First-principles data

L12 Cu3Au (space group Pm-3m)
functional: r²SCAN
remark: doubtful
mean Fermi velocity: 9.036 10⁵ m/s

InGa5N6 (space group P3m1), O substituting for N (site 1 of 6), 1 in 18
functional: LDA
remark: doubtful: it includes the strain energy of another functional's geometry
substitution energy: -0.91 eV

spinel ZnGa2O4 (space group Fd-3m), neutral Ga-on-Zn antisite, 28-atom cell
functional: HSE06
remark: doubtful
net spin moment of the cell: 0.500 μB
largest spin moment on one atom: 0.099 μB

Mg3P2 (space group P-3m1), (11-20) surface, 12.4 Å film
functional: PBE
ionization energy: 4.29 eV

Li2TiF6 (space group P42/mnm), (001) surface, 18.1 Å film
functional: PBEsol
calculated smallest direct gap: 4.631 eV

SiC (space group Pm)
functional: PBE
density: 3.017 g/cm³
mean distance to the nearest neighbour: 1.801 Å
lattice constant a: 5.605 Å
lattice constant b: 3.019 Å
lattice constant c: 10.44 Å
β of the conventional cell: 90.45 °
experiment: SiC (α (6H), P63mc): density 3.2 g/cm³

SiGe (space group C2/c), (100)-oriented surface, 9.6 Å film, hydrogen-capped
functional: HSE06@PBE
electron affinity: 3.28 eV

InGaAlSb$_{3}$ (space group P3m1), (11$\bar{2}$0)-oriented surface, 4.4 Å film
functional: HSE06
electron affinity: 3.55 eV